Relaxed structures from a DFT study of Nb on W's site beside P on S's site in free-standing monolayer 2H-WS2

They can include metastable forms and reference structures, such as a clean host or a free molecule. Learned potentials proposed many of the starting structures, and made any amorphous part.

A slab (NbPS71W35, net moment 2 μB), relaxed in HSE06:
108
Lattice="18.9535 0 0 -9.4768 16.4142 0 0 0 19" pbc="T T F"
S 3.172 1.812 7.947
S 6.323 1.823 7.941
S 9.477 1.825 7.938
S 12.63 1.823 7.941
S 15.779 1.815 7.94
S 0.002 1.874 7.92
S -1.577 4.583 7.94
S 1.577 4.587 7.937
S 4.741 4.563 7.935
S 7.9 4.558 7.936
S 11.054 4.559 7.936
S 14.214 4.563 7.937
S -3.159 7.303 7.934
S 0 7.312 7.931
S 3.159 7.304 7.933
S 6.317 7.294 7.934
S 9.478 7.295 7.935
S 12.637 7.293 7.935
S -4.732 10.028 7.936
S -1.577 10.034 7.935
S 1.576 10.035 7.933
S 4.733 10.029 7.934
S 7.898 10.028 7.934
S 11.056 10.028 7.936
S -6.291 12.748 7.931
S 6.291 12.748 7.93
S -3.151 12.764 7.938
S 0 12.768 7.936
S 3.15 12.763 7.935
S 9.478 12.775 7.949
S -7.85 15.476 7.937
S -4.715 15.497 7.941
S -1.571 15.5 7.936
S 1.571 15.5 7.935
S 4.718 15.499 7.942
S 7.848 15.472 7.932
Nb -0.006 0.008 9.505
W 9.477 0 9.498
W 15.768 0.001 9.502
W 4.741 2.741 9.496
W 7.9 2.737 9.497
W 11.054 2.737 9.497
W 14.212 2.739 9.496
W 17.366 2.744 9.497
W 1.581 2.756 9.501
W -3.164 5.486 9.494
W 0.002 5.503 9.494
W 3.166 5.486 9.492
W 6.321 5.472 9.493
W 9.477 5.472 9.494
W 12.633 5.471 9.495
W -4.737 8.208 9.494
W -1.58 8.214 9.495
W 1.579 8.215 9.493
W 4.737 8.209 9.493
W 7.896 8.205 9.493
W 11.059 8.205 9.493
W -6.312 10.933 9.495
W -3.153 10.94 9.496
W 0 10.946 9.495
W 3.152 10.941 9.494
W 6.313 10.933 9.493
W 9.476 10.942 9.493
W -7.852 13.651 9.496
W -4.727 13.671 9.499
W -1.575 13.678 9.497
W 1.575 13.678 9.497
W 4.725 13.669 9.497
W 7.852 13.653 9.494
W -6.282 16.411 9.505
W -3.142 16.409 9.499
W 3.141 16.41 9.498
S -1.581 4.582 11.049
S 9.477 12.771 11.041
S 3.169 1.821 11.057
S 6.322 1.825 11.054
S 9.477 1.826 11.056
S 12.631 1.824 11.054
S 15.785 1.822 11.058
P 0.006 1.893 11.08
S 1.584 4.59 11.052
S 4.74 4.567 11.053
S 7.899 4.561 11.054
S 11.054 4.561 11.054
S 14.214 4.566 11.053
S -3.159 7.303 11.055
S 0.001 7.313 11.058
S 3.16 7.304 11.053
S 6.317 7.295 11.051
S 9.477 7.296 11.051
S 12.636 7.294 11.052
S -4.733 10.027 11.054
S -1.577 10.033 11.056
S 1.577 10.034 11.055
S 4.733 10.027 11.053
S 7.898 10.027 11.051
S 11.055 10.027 11.051
S -6.293 12.744 11.062
S 6.292 12.744 11.06
S -3.15 12.761 11.057
S 0.001 12.766 11.057
S 3.149 12.761 11.056
S -7.848 15.467 11.058
S -4.71 15.495 11.061
S -1.57 15.499 11.06
S 1.57 15.499 11.06
S 4.714 15.497 11.056
S 7.845 15.464 11.06

A slab (NbPS71W35, charge +2), relaxed in HSE06:
108
Lattice="18.9535 0 0 -9.4768 16.4142 0 0 0 19" pbc="T T F"
S 6.327 1.826 7.945
S 9.477 1.821 7.938
S 12.626 1.825 7.946
S -1.586 4.606 7.931
S 1.586 4.606 7.931
S 4.743 4.553 7.942
S 7.895 4.559 7.938
S 11.059 4.559 7.939
S 14.211 4.553 7.943
S -3.16 7.311 7.931
S 0 7.311 7.932
S 3.16 7.311 7.931
S 6.325 7.295 7.931
S 9.477 7.287 7.932
S 12.629 7.294 7.932
S -4.733 10.023 7.927
S -1.581 10.04 7.925
S 1.581 10.04 7.925
S 4.733 10.023 7.927
S 7.893 10.026 7.933
S 11.061 10.027 7.934
S -6.305 12.75 7.944
S 6.305 12.75 7.944
S -3.145 12.764 7.933
S 0 12.764 7.929
S 3.145 12.764 7.933
S 9.477 12.757 7.944
S -4.704 15.486 7.944
S -1.574 15.503 7.938
S 1.574 15.503 7.939
S 4.704 15.487 7.945
S 3.154 1.813 7.976
S 15.8 1.814 7.976
S 0 1.863 7.96
S -7.833 15.481 7.957
S 7.833 15.481 7.957
W 6.333 0.002 9.505
W 12.62 0.002 9.505
W 4.742 2.727 9.507
W 7.907 2.736 9.502
W 11.047 2.736 9.502
W 14.212 2.727 9.508
W -1.567 2.808 9.516
W 1.566 2.809 9.517
W -3.173 5.494 9.495
W 0 5.492 9.495
W 3.173 5.494 9.494
W 6.317 5.477 9.496
W 9.477 5.467 9.497
W 12.637 5.477 9.497
W -1.579 8.227 9.49
W 1.579 8.227 9.49
W 4.741 8.206 9.491
W 7.903 8.205 9.493
W 11.051 8.204 9.493
W 14.212 8.206 9.492
W -6.303 10.926 9.494
W -3.157 10.941 9.491
W 0 10.941 9.49
W 3.157 10.941 9.491
W 6.303 10.926 9.494
W 9.477 10.93 9.496
W -7.885 13.657 9.505
W -4.72 13.661 9.501
W -1.568 13.675 9.496
W 1.568 13.675 9.496
W 4.72 13.661 9.501
W 7.885 13.657 9.505
W -6.252 16.387 9.522
W 0 16.412 9.5
W 6.253 16.388 9.523
Nb 9.477 16.361 9.544
P 0 1.868 11.032
S 3.162 1.819 11.058
S 6.333 1.826 11.065
S 9.477 1.82 11.066
S 12.62 1.826 11.066
S 15.792 1.82 11.058
S -1.592 4.627 11.069
S 1.593 4.628 11.069
S 4.743 4.565 11.058
S 7.896 4.564 11.058
S 11.058 4.564 11.058
S 14.211 4.565 11.059
S -3.159 7.317 11.053
S 0 7.318 11.051
S 3.159 7.317 11.053
S 6.323 7.299 11.055
S 9.477 7.29 11.056
S 12.63 7.299 11.055
S -4.73 10.021 11.056
S -1.58 10.039 11.055
S 1.58 10.039 11.055
S 4.731 10.021 11.056
S 7.891 10.023 11.054
S 11.062 10.024 11.054
S -6.299 12.738 11.056
S 6.298 12.738 11.056
S 9.477 12.744 11.059
S -3.141 12.756 11.058
S 0 12.757 11.058
S 3.14 12.756 11.059
S -7.815 15.455 11.074
S -4.687 15.473 11.074
S -1.57 15.497 11.062
S 1.569 15.497 11.062
S 4.687 15.474 11.074
S 7.815 15.454 11.075

A slab (NbPS71W35, charge -1, net moment 1 μB), relaxed in r2SCAN+rVV10:
108
Lattice="19.0199 0 0 -9.5099 16.4717 0 0 0 19" pbc="T T F"
S 3.175 1.818 7.949
S 6.343 1.828 7.939
S 9.509 1.829 7.935
S 12.676 1.828 7.933
S 15.848 1.818 7.944
S 0.002 1.875 7.921
S -1.581 4.607 7.924
S 1.584 4.606 7.928
S 4.754 4.574 7.935
S 7.924 4.573 7.934
S 11.094 4.573 7.931
S 14.266 4.574 7.928
S -3.169 7.332 7.924
S 0.001 7.339 7.923
S 3.17 7.331 7.928
S 6.339 7.318 7.931
S 9.509 7.318 7.929
S 12.68 7.32 7.927
S -4.749 10.065 7.926
S -1.583 10.074 7.926
S 1.583 10.073 7.927
S 4.749 10.063 7.928
S 7.923 10.063 7.93
S 11.097 10.064 7.929
S -6.324 12.799 7.933
S -3.162 12.81 7.932
S -0.001 12.813 7.931
S 3.162 12.809 7.93
S 6.325 12.797 7.931
S 9.511 12.811 7.935
S -7.872 15.531 7.926
S 4.733 15.549 7.934
S 7.874 15.53 7.924
S -4.733 15.55 7.94
S -1.579 15.555 7.935
S 1.577 15.555 7.932
W 9.51 -0.001 9.499
W 4.757 2.743 9.499
W 7.927 2.745 9.499
W 11.094 2.745 9.495
W 14.264 2.743 9.491
W -1.575 2.777 9.497
W 1.577 2.776 9.5
W -3.173 5.507 9.485
W 0 5.519 9.488
W 3.173 5.507 9.491
W 6.339 5.49 9.495
W 9.51 5.49 9.493
W 12.681 5.49 9.489
W -4.753 8.238 9.488
W -1.584 8.247 9.488
W 1.584 8.247 9.49
W 4.753 8.238 9.492
W 7.925 8.234 9.492
W 11.096 8.234 9.49
W -6.331 10.971 9.492
W -3.165 10.98 9.492
W 0 10.985 9.493
W 3.166 10.98 9.493
W 6.331 10.971 9.492
W 9.51 10.979 9.491
W -7.907 13.707 9.495
W -4.741 13.718 9.499
W -1.58 13.725 9.497
W 1.58 13.725 9.496
W 4.742 13.717 9.495
W 7.907 13.707 9.493
W -6.308 16.461 9.507
W -3.156 16.468 9.502
W 3.156 16.468 9.497
W 6.308 16.46 9.502
Nb 9.512 16.45 9.509
S 14.269 4.579 11.05
S 3.168 1.829 11.057
S 6.343 1.831 11.063
S 9.512 1.831 11.061
S 12.679 1.831 11.057
S 15.851 1.828 11.051
P -0.001 1.894 11.079
S -1.587 4.609 11.054
S 1.585 4.608 11.056
S 4.752 4.58 11.056
S 7.926 4.577 11.058
S 11.097 4.577 11.055
S -3.169 7.33 11.052
S -0.001 7.339 11.055
S 3.169 7.331 11.056
S 6.339 7.321 11.055
S 9.511 7.321 11.054
S 12.682 7.32 11.051
S -4.749 10.061 11.055
S -1.583 10.07 11.056
S 1.583 10.07 11.056
S 4.75 10.063 11.057
S 7.924 10.063 11.053
S 11.096 10.062 11.052
S -6.325 12.793 11.058
S -3.161 12.804 11.061
S 0.001 12.809 11.06
S 3.162 12.806 11.059
S 6.325 12.794 11.056
S 9.509 12.807 11.051
S -7.873 15.521 11.073
S -4.729 15.545 11.067
S 4.729 15.546 11.061
S 7.872 15.522 11.069
S -1.576 15.553 11.064
S 1.579 15.553 11.062

A slab (NbPS71W35, charge -1, net moment 1 μB), relaxed in HSE06:
108
Lattice="18.9535 0 0 -9.4768 16.4142 0 0 0 19" pbc="T T F"
S 3.165 1.81 7.95
S 6.322 1.821 7.942
S 9.477 1.824 7.941
S 12.632 1.822 7.942
S 15.789 1.811 7.949
S 0 1.865 7.925
S -1.577 4.59 7.929
S 1.578 4.59 7.929
S 4.738 4.558 7.937
S 7.898 4.557 7.939
S 11.056 4.558 7.939
S 14.216 4.559 7.938
S -3.159 7.305 7.932
S 0 7.313 7.928
S 3.159 7.305 7.931
S 6.318 7.294 7.936
S 9.477 7.293 7.936
S 12.636 7.294 7.936
S -4.733 10.029 7.934
S -1.578 10.038 7.933
S 1.578 10.038 7.933
S 4.734 10.029 7.933
S 7.896 10.028 7.936
S 11.058 10.029 7.936
S -6.303 12.754 7.937
S -3.151 12.765 7.937
S 0 12.768 7.937
S 3.151 12.765 7.937
S 6.303 12.754 7.937
S 9.477 12.766 7.939
S -7.848 15.477 7.928
S -4.718 15.496 7.942
S -1.573 15.501 7.94
S 1.573 15.501 7.94
S 4.718 15.496 7.942
S 7.847 15.477 7.927
W 9.477 -0.001 9.5
W 4.74 2.734 9.496
W 7.899 2.736 9.499
W 11.055 2.736 9.499
W 14.214 2.735 9.496
W -1.572 2.766 9.495
W 1.572 2.766 9.495
W -3.161 5.487 9.49
W 0 5.499 9.487
W 3.162 5.487 9.489
W 6.317 5.471 9.494
W 9.477 5.471 9.496
W 12.636 5.471 9.494
W -4.736 8.209 9.493
W -1.579 8.217 9.491
W 1.579 8.217 9.49
W 4.737 8.209 9.492
W 7.897 8.205 9.493
W 11.057 8.205 9.494
W -6.31 10.934 9.494
W -3.155 10.942 9.495
W 0 10.946 9.494
W 3.155 10.942 9.494
W 6.31 10.934 9.494
W 9.477 10.941 9.493
W -7.881 13.66 9.495
W -4.726 13.67 9.498
W -1.575 13.677 9.498
W 1.575 13.677 9.498
W 4.726 13.67 9.498
W 7.881 13.66 9.494
W -6.287 16.405 9.504
W -3.146 16.41 9.5
W 3.146 16.411 9.5
W 6.287 16.406 9.504
Nb 9.476 16.389 9.504
S 3.156 1.822 11.05
S 15.798 1.822 11.05
S 4.734 4.563 11.049
S 6.316 7.295 11.05
S 7.896 10.028 11.05
S 9.477 12.763 11.047
S 6.319 1.824 11.056
S 9.477 1.825 11.058
S 12.634 1.824 11.056
P 0.001 1.89 11.075
S -1.579 4.59 11.051
S 1.58 4.591 11.05
S 7.896 4.561 11.053
S 11.057 4.561 11.054
S 14.219 4.563 11.05
S -3.157 7.304 11.051
S 0.001 7.311 11.05
S 3.158 7.304 11.05
S 9.477 7.295 11.051
S 12.637 7.295 11.051
S -4.733 10.027 11.053
S -1.577 10.034 11.053
S 1.578 10.034 11.053
S 4.734 10.027 11.053
S 11.057 10.028 11.05
S -6.305 12.751 11.054
S -3.151 12.761 11.057
S 0 12.764 11.057
S 3.152 12.761 11.056
S 6.305 12.751 11.053
S -7.85 15.47 11.064
S -4.715 15.492 11.06
S -1.573 15.499 11.06
S 1.573 15.499 11.06
S 4.715 15.492 11.06
S 7.849 15.47 11.065

A slab (NbPS71W35, charge -2), relaxed in r2SCAN+rVV10:
108
Lattice="19.0199 0 0 -9.5099 16.4717 0 0 0 19" pbc="T T F"
S 3.169 1.823 7.913
S 6.342 1.826 7.912
S 9.51 1.828 7.914
S 12.678 1.826 7.912
S 15.85 1.822 7.913
S 0 1.878 7.88
S -1.582 4.599 7.908
S 1.582 4.599 7.908
S 4.753 4.576 7.911
S 7.924 4.574 7.914
S 11.096 4.574 7.914
S 14.267 4.576 7.911
S -3.167 7.33 7.911
S 0 7.334 7.91
S 3.167 7.33 7.911
S 6.338 7.322 7.914
S 9.51 7.32 7.914
S 12.682 7.321 7.914
S -4.749 10.066 7.913
S -1.583 10.071 7.913
S 1.583 10.071 7.914
S 4.749 10.066 7.913
S 7.923 10.066 7.914
S 11.097 10.066 7.914
S -6.327 12.802 7.911
S -3.163 12.809 7.913
S 0 12.811 7.914
S 3.163 12.809 7.914
S 6.327 12.802 7.911
S 9.51 12.812 7.915
S -7.88 15.533 7.889
S 7.881 15.533 7.889
S -4.74 15.551 7.91
S -1.58 15.553 7.913
S 1.581 15.553 7.914
S 4.74 15.551 7.911
Nb 0 0.013 9.467
W 4.754 2.742 9.469
W 7.925 2.742 9.475
W 11.095 2.742 9.475
W 14.266 2.742 9.47
W -1.575 2.759 9.472
W 1.575 2.76 9.472
W -3.169 5.502 9.47
W 0 5.508 9.473
W 3.169 5.502 9.469
W 6.338 5.49 9.473
W 9.51 5.489 9.475
W 12.682 5.49 9.473
W -4.751 8.238 9.475
W -1.583 8.244 9.476
W 1.583 8.244 9.476
W 4.751 8.238 9.476
W 7.924 8.236 9.475
W 11.096 8.236 9.475
W -6.332 10.977 9.475
W -3.166 10.982 9.477
W 0 10.984 9.478
W 3.165 10.982 9.478
W 6.332 10.977 9.476
W 9.51 10.982 9.474
W -7.91 13.716 9.47
W -4.745 13.722 9.475
W -1.581 13.724 9.478
W 1.581 13.724 9.478
W 4.745 13.722 9.476
W 7.91 13.716 9.471
W -6.323 16.46 9.472
W -3.162 16.467 9.475
W 0 16.469 9.477
W 3.162 16.466 9.476
W 6.323 16.46 9.472
S 3.157 1.831 11.026
S 6.336 1.829 11.035
S 9.51 1.829 11.038
S 12.684 1.829 11.036
S 15.863 1.83 11.026
S -1.583 4.582 11.033
S 1.583 4.582 11.033
S 4.749 4.573 11.03
S 7.923 4.574 11.035
S 11.097 4.574 11.035
S 14.271 4.573 11.031
S -3.167 7.324 11.038
S 0 7.329 11.039
S 3.167 7.324 11.038
S 6.338 7.319 11.036
S 9.51 7.32 11.036
S 12.682 7.32 11.036
S -4.751 10.065 11.039
S -1.584 10.069 11.041
S 1.583 10.069 11.041
S 4.751 10.065 11.04
S 7.924 10.067 11.036
S 11.096 10.067 11.036
S -6.331 12.805 11.037
S -3.165 12.81 11.041
S 0 12.811 11.042
S 3.165 12.81 11.041
S 6.331 12.805 11.038
S 9.51 12.816 11.028
S -4.744 15.553 11.038
S -1.582 15.555 11.041
S 1.582 15.555 11.041
S 4.744 15.553 11.039
P 0 1.875 11.12
S -7.894 15.54 11.051
S 7.894 15.54 11.051

A slab (NbPS71W35, charge -2), relaxed in HSE06:
108
Lattice="18.9535 0 0 -9.4768 16.4142 0 0 0 19" pbc="T T F"
S 3.159 1.815 7.916
S 6.32 1.819 7.916
S 9.478 1.822 7.92
S 12.634 1.82 7.919
S 15.793 1.816 7.918
S -0.001 1.869 7.886
S -1.577 4.582 7.913
S 1.576 4.582 7.912
S 4.736 4.559 7.915
S 7.897 4.558 7.918
S 11.057 4.558 7.919
S 14.217 4.56 7.918
S -3.156 7.303 7.917
S 0 7.307 7.917
S 3.157 7.304 7.916
S 6.316 7.296 7.918
S 9.477 7.295 7.919
S 12.638 7.296 7.919
S -4.733 10.03 7.918
S -1.577 10.035 7.919
S 1.578 10.035 7.92
S 4.734 10.031 7.919
S 7.895 10.031 7.919
S 11.058 10.031 7.919
S -6.306 12.758 7.915
S -3.152 12.764 7.918
S 0.001 12.766 7.92
S 3.153 12.764 7.92
S 6.306 12.759 7.917
S 9.476 12.768 7.92
S -7.855 15.48 7.893
S -4.725 15.496 7.914
S -1.574 15.498 7.918
S 1.576 15.499 7.92
S 4.725 15.497 7.918
S 7.854 15.48 7.895
Nb 0 0.011 9.465
W -1.574 2.749 9.47
W 1.573 2.749 9.468
W 4.738 2.732 9.468
W 7.897 2.733 9.475
W 11.056 2.734 9.476
W 14.215 2.734 9.472
W -3.158 5.482 9.472
W 0 5.487 9.473
W 3.158 5.481 9.469
W 6.316 5.47 9.472
W 9.476 5.471 9.475
W 12.637 5.471 9.475
W -4.735 8.209 9.476
W -1.578 8.214 9.477
W 1.579 8.214 9.477
W 4.735 8.209 9.476
W 7.896 8.207 9.475
W 11.057 8.207 9.475
W -6.31 10.939 9.475
W -3.155 10.943 9.478
W 0 10.945 9.479
W 3.155 10.943 9.479
W 6.311 10.939 9.476
W 9.477 10.943 9.474
W -7.884 13.668 9.47
W -4.729 13.674 9.475
W -1.576 13.676 9.478
W 1.576 13.676 9.48
W 4.729 13.674 9.477
W 7.884 13.669 9.471
W -6.302 16.403 9.47
W -3.151 16.409 9.475
W 0 16.412 9.478
W 3.151 16.41 9.478
W 6.302 16.405 9.473
S 3.145 1.823 11.019
S 6.314 1.822 11.03
S 9.476 1.824 11.033
S 12.639 1.823 11.033
S 15.809 1.825 11.022
S -1.577 4.562 11.029
S 1.578 4.563 11.028
S 4.733 4.556 11.025
S 7.895 4.559 11.03
S 11.057 4.559 11.032
S 14.22 4.558 11.028
S -3.156 7.298 11.034
S 0.001 7.302 11.035
S 3.157 7.296 11.033
S 6.316 7.293 11.031
S 9.476 7.295 11.031
S 12.637 7.295 11.032
S -4.735 10.03 11.035
S -1.578 10.033 11.037
S 1.578 10.033 11.038
S 4.735 10.029 11.036
S 7.897 10.031 11.031
S 11.057 10.032 11.031
S -6.311 12.762 11.032
S -3.155 12.765 11.036
S 0 12.766 11.038
S 3.155 12.765 11.038
S 6.312 12.762 11.034
S 9.477 12.772 11.023
S -7.87 15.488 11.044
S -4.729 15.499 11.032
S -1.577 15.5 11.036
S 1.576 15.501 11.037
S 4.73 15.5 11.035
S 7.871 15.489 11.046
P 0 1.864 11.114

A slab (NbPS71W35, charge +1, net moment 3 μB), relaxed in rev-vdW-DF2:
108
Lattice="19.0394 0 0 -9.5197 16.4886 0 0 0 19" pbc="T T F"
S 3.178 1.825 7.928
S 6.353 1.831 7.917
S 9.52 1.832 7.914
S 12.686 1.831 7.917
S 15.861 1.825 7.928
S 0 1.877 7.907
S -1.587 4.61 7.912
S 1.587 4.61 7.912
S 4.762 4.582 7.915
S 7.934 4.58 7.913
S 11.105 4.58 7.913
S 14.277 4.582 7.915
S -3.174 7.339 7.911
S 0 7.344 7.911
S 3.174 7.34 7.91
S 6.347 7.328 7.911
S 9.52 7.327 7.912
S 12.693 7.328 7.911
S -4.754 10.074 7.911
S -1.585 10.082 7.91
S 1.585 10.082 7.91
S 4.754 10.074 7.911
S 7.932 10.073 7.912
S 11.107 10.073 7.912
S -6.327 12.809 7.913
S -3.165 12.822 7.913
S 0 12.825 7.912
S 3.165 12.822 7.913
S 6.327 12.809 7.913
S 9.52 12.826 7.922
S -7.885 15.547 7.913
S 7.885 15.547 7.912
S -4.738 15.566 7.918
S -1.58 15.571 7.914
S 1.58 15.571 7.914
S 4.738 15.566 7.918
W 9.52 0 9.493
W 12.678 -0.002 9.494
W 4.765 2.749 9.492
W 7.936 2.749 9.492
W 11.103 2.749 9.492
W 14.275 2.749 9.492
W -1.587 2.779 9.497
W 1.586 2.779 9.498
W -3.178 5.512 9.488
W 0 5.521 9.491
W 3.178 5.512 9.488
W 6.349 5.499 9.489
W 9.52 5.497 9.49
W 12.69 5.499 9.489
W -4.76 8.247 9.489
W 4.76 8.247 9.489
W 7.932 8.242 9.488
W 11.107 8.242 9.488
W -1.588 8.255 9.489
W 1.588 8.255 9.489
W -6.34 10.982 9.49
W -3.168 10.991 9.49
W 0 10.995 9.49
W 3.168 10.991 9.49
W 6.34 10.982 9.49
W 9.52 10.991 9.489
W -7.906 13.718 9.492
W -4.747 13.733 9.493
W -1.582 13.739 9.492
W 1.582 13.739 9.492
W 4.747 13.733 9.493
W 7.906 13.718 9.492
W -6.315 16.475 9.501
W -3.158 16.487 9.494
W 6.315 16.475 9.501
Nb 9.519 16.484 9.508
S 3.179 1.831 11.065
S 6.353 1.833 11.069
S 9.52 1.833 11.071
S 12.686 1.833 11.07
S 15.861 1.831 11.065
P 0.001 1.886 11.093
S -1.591 4.614 11.069
S 1.591 4.615 11.07
S 4.762 4.586 11.065
S 7.934 4.583 11.067
S 11.105 4.583 11.067
S 14.277 4.586 11.065
S -3.174 7.339 11.067
S 0 7.346 11.068
S 3.175 7.34 11.067
S 6.347 7.329 11.066
S 9.52 7.328 11.065
S 12.692 7.329 11.066
S -4.755 10.073 11.068
S -1.584 10.081 11.069
S 1.585 10.081 11.069
S 4.755 10.073 11.068
S 7.933 10.072 11.065
S 11.107 10.072 11.065
S -6.327 12.804 11.071
S -3.163 12.819 11.071
S 0 12.823 11.07
S 3.163 12.819 11.071
S 6.327 12.804 11.071
S 9.52 12.821 11.062
S -7.88 15.536 11.08
S 7.88 15.536 11.081
S -4.732 15.563 11.075
S -1.578 15.569 11.072
S 1.579 15.569 11.072
S 4.732 15.563 11.075

A slab (NbPS71W35), relaxed in rev-vdW-DF2:
108
Lattice="19.0394 0 0 -9.5197 16.4886 0 0 0 19" pbc="T T F"
S 3.187 1.827 7.937
S 6.356 1.831 7.926
S 9.519 1.834 7.926
S 12.691 1.832 7.933
S -0.003 1.874 7.929
S -1.586 4.621 7.916
S 1.586 4.609 7.93
S 4.755 4.581 7.931
S 7.932 4.581 7.925
S 11.104 4.578 7.924
S 14.276 4.579 7.923
S -3.174 7.342 7.917
S 0.002 7.349 7.916
S 3.173 7.342 7.921
S 6.345 7.326 7.925
S 9.516 7.326 7.921
S 12.691 7.328 7.917
S -4.754 10.075 7.912
S -1.582 10.085 7.914
S 1.587 10.083 7.921
S 4.752 10.073 7.922
S 7.929 10.074 7.924
S 11.106 10.071 7.917
S -6.331 12.81 7.921
S -3.162 12.823 7.916
S 0.002 12.827 7.921
S 3.167 12.823 7.927
S 6.33 12.809 7.931
S 9.516 12.819 7.926
S -7.881 15.541 7.905
S -4.739 15.57 7.929
S -1.576 15.573 7.921
S 1.581 15.571 7.927
S 4.734 15.563 7.936
S 7.885 15.553 7.941
S 15.871 1.819 7.96
W 3.201 0.005 9.506
W 9.52 0.001 9.503
W 12.678 0 9.509
W 4.77 2.742 9.502
W 11.102 2.749 9.503
W 14.281 2.748 9.506
W -1.569 2.813 9.518
W 1.571 2.763 9.507
W 7.936 2.751 9.503
W -3.185 5.514 9.493
W -0.004 5.529 9.497
W 3.176 5.522 9.501
W 6.345 5.495 9.501
W 9.52 5.496 9.499
W 12.691 5.498 9.496
W -4.761 8.25 9.491
W 4.758 8.246 9.501
W 7.932 8.243 9.498
W 11.104 8.241 9.494
W -1.585 8.26 9.493
W 1.586 8.256 9.498
W -6.338 10.98 9.491
W -3.169 10.992 9.492
W 0 10.997 9.497
W 3.169 10.992 9.501
W 6.334 10.979 9.502
W 9.522 10.986 9.496
W -4.743 13.728 9.496
W -1.582 13.741 9.497
W 1.581 13.739 9.503
W 4.748 13.729 9.508
W 7.916 13.723 9.505
W 11.118 13.717 9.496
Nb -9.47 16.446 9.519
W -3.155 16.486 9.5
W 6.299 16.469 9.524
S 3.184 1.828 11.077
S 6.356 1.83 11.079
S 9.518 1.834 11.08
S 12.687 1.837 11.081
S 15.867 1.831 11.075
P -0.009 1.89 11.086
S -1.597 4.639 11.083
S 1.586 4.616 11.073
S 4.756 4.584 11.075
S 7.934 4.584 11.077
S 11.106 4.584 11.075
S 14.278 4.591 11.073
S -3.176 7.345 11.067
S 3.172 7.343 11.08
S 6.347 7.327 11.075
S 9.52 7.329 11.073
S 12.693 7.332 11.069
S -0.003 7.353 11.075
S -4.754 10.074 11.069
S -1.586 10.084 11.072
S 1.583 10.082 11.076
S 4.752 10.071 11.08
S 7.933 10.072 11.073
S 11.11 10.071 11.069
S -6.327 12.804 11.066
S -3.163 12.818 11.073
S -0.003 12.823 11.077
S 3.162 12.818 11.082
S 6.331 12.802 11.08
S 9.523 12.813 11.07
S -7.867 15.527 11.095
S 7.889 15.54 11.079
S -4.734 15.561 11.072
S -1.579 15.568 11.079
S 1.575 15.569 11.083
S 4.721 15.556 11.093

A slab (NbPS71W35, charge -1, net moment 1 μB), relaxed in rev-vdW-DF2:
108
Lattice="19.0394 0 0 -9.5197 16.4886 0 0 0 19" pbc="T T F"
S 3.178 1.822 7.931
S 6.349 1.83 7.921
S 9.518 1.832 7.916
S 12.689 1.83 7.915
S 15.864 1.821 7.926
S 0.002 1.873 7.907
S -1.582 4.609 7.908
S 1.585 4.608 7.912
S 4.758 4.579 7.918
S 7.932 4.578 7.916
S 11.105 4.578 7.913
S 14.282 4.579 7.911
S -3.172 7.339 7.907
S 0.001 7.345 7.907
S 3.172 7.338 7.911
S 6.345 7.326 7.914
S 9.519 7.326 7.912
S 12.694 7.328 7.91
S -4.754 10.076 7.909
S -1.584 10.083 7.909
S 1.585 10.082 7.91
S 4.754 10.074 7.91
S 7.931 10.074 7.912
S 11.108 10.075 7.912
S -6.331 12.813 7.914
S -3.166 12.824 7.913
S -0.001 12.826 7.912
S 3.165 12.822 7.911
S 6.332 12.811 7.912
S 9.521 12.825 7.916
S -7.885 15.548 7.907
S 7.888 15.548 7.904
S -4.741 15.568 7.921
S -1.582 15.571 7.916
S 1.579 15.571 7.913
S 4.741 15.566 7.916
W 9.52 -0.001 9.492
W 4.761 2.746 9.494
W 7.934 2.748 9.493
W 11.105 2.747 9.49
W 14.279 2.746 9.486
W -1.576 2.777 9.494
W 1.577 2.776 9.496
W -3.176 5.512 9.482
W 0 5.524 9.485
W 3.175 5.512 9.488
W 6.345 5.496 9.49
W 9.52 5.496 9.488
W 12.694 5.496 9.485
W -4.757 8.247 9.484
W 4.757 8.247 9.488
W 7.932 8.243 9.487
W 11.107 8.243 9.485
W -1.585 8.255 9.485
W 1.586 8.255 9.487
W -6.338 10.984 9.487
W -3.169 10.992 9.487
W 0 10.996 9.488
W 3.169 10.992 9.487
W 6.338 10.984 9.487
W 9.52 10.991 9.486
W -7.916 13.723 9.489
W -4.748 13.732 9.493
W -1.582 13.739 9.491
W 1.582 13.739 9.489
W 4.748 13.732 9.489
W 7.916 13.724 9.487
W -6.318 16.481 9.502
W -3.16 16.485 9.495
W 3.16 16.485 9.49
W 6.318 16.48 9.496
Nb 9.522 16.464 9.501
S 3.171 1.83 11.066
S 6.349 1.832 11.069
S 9.521 1.833 11.067
S 12.692 1.832 11.063
S 15.868 1.83 11.06
P -0.002 1.892 11.096
S -1.589 4.612 11.063
S 1.586 4.611 11.066
S 4.756 4.584 11.065
S 7.934 4.582 11.065
S 11.108 4.581 11.062
S 14.283 4.583 11.058
S -3.172 7.337 11.06
S -0.001 7.346 11.064
S 3.171 7.339 11.065
S 6.346 7.329 11.063
S 9.521 7.329 11.061
S 12.695 7.328 11.059
S -4.754 10.072 11.063
S -1.585 10.08 11.064
S 1.584 10.081 11.064
S 4.754 10.074 11.064
S 7.932 10.074 11.06
S 11.108 10.074 11.06
S -6.332 12.808 11.065
S -3.165 12.819 11.068
S 0.001 12.823 11.067
S 3.165 12.82 11.066
S 6.332 12.809 11.063
S 9.519 12.821 11.058
S -7.887 15.539 11.08
S 7.886 15.54 11.076
S -4.736 15.562 11.073
S -1.579 15.569 11.071
S 1.581 15.569 11.068
S 4.736 15.563 11.067
